When substitutional K on the La site (KLa) (next to 2 S, 1 Sn and 3 Te) in La6SSn2Te3 in P-1 (1/18 substitution) is calculated with r2SCAN meta-GGA, the lattice parameter a is 4.582 Å, the b lattice parameter is 9.175 Å, the c is 10.26 Å, the average distance from the dopant site to its 6 nearest neighbors is 3.363 Å and the relative change in mean atomic volume is 1.127 %.

We ran r2SCAN meta-GGA on a slab model of the (11-20) surface of CMoTi (approximately 8 Å thick, with Hf on the outermost Ti sites) and found that its electron work function is 3.29 eV.

When the (110) surface of Hf3Pd5 in P4/mmm (9.6 Å film) is calculated with r²SCAN+D3(BJ)-ATM (remark: doubtful: it includes the strain energy of another functional's geometry), the surface formation energy is 1.87 J/m2.

We ran DFT (PBEsol) on a (010) film of Al2BAs3 (about 11 Å thick (on the ordered crystal's own axes)) and found that its electron affinity is 4.10 eV.